We ran LDA on B4 MgO and found that its incompressibility is 121 GPa. Measurements on MgO (rock-salt, Fm-3m) find a bulk modulus of 167 GPa (extrapolated to the athermal limit).